Simulation summary

4H-SiC in P63mc, In on Si's site, 4H polytype, charge -1, on the Si site with 4 C at 1.89 to 1.90 Å | r²SCAN | Bader charge of C (mean over 4 atoms 2.1 Å from the defect's centre) -2.53 e | Bader charge of Si (mean over 11 atoms 3.1 Å from the defect's centre) 2.74 e
reaction CH2CHCH2* + O* → CH2CHCH* + OH* on the Ru(0001) surface | harmonic transition-state theory on r2SCAN+rVV10//rev-vdW-DF2 (remark: the same calculation in rev-vdW-DF2 missed its lab check on barriers) | log10 of the forward rate constant in s⁻¹ (200 °C, per site at unit coverages) -2.0 | log10 of the forward rate constant in s⁻¹ (300 °C, per site at unit coverages) 0.7 | log10 of the forward rate constant in s⁻¹ (400 °C, per site at unit coverages) 2.5 | log10 of the backward rate constant in s⁻¹ (300 °C, per site at unit coverages) 3.9
HCOOH* → CHOH* + O* on Ir(111) precovered with 11.6 F/nm², 1.03 nm² surface supercell | harmonic transition-state theory on RPBE//rev-vdW-DF2 (remark: any barrier to entering the layer is left out) | log10 of the reaction probability per collision from the gas (300 °C, if the layer doesn't block it) -16.0
N on O's site in amorphous InGaZnO4, at an O site originally bonded to In at 2.06 Å, Zn at 2.16 Å, In at 2.21 Å, In at 2.24 Å | HSE06 (relaxed in HSE06) (remark: a learned potential made the glass; not checked against measurements, and a related check on crystals missed; one site in one model) | transition level below conduction band (+1/0) 1.60 eV | transition level above valence band (+1/0) 1.03 eV